First-principles data

Ir2TiMg2 (#65) was studied in r2SCAN meta-GGA, where its formation energy equals -0.64 eV per atom.

YbAtF (#129) was studied in r2SCAN+rVV10, where its density equals 8.80 g/cm³ and its formation energy with spin-orbit coupling equals -2.680 eV/atom.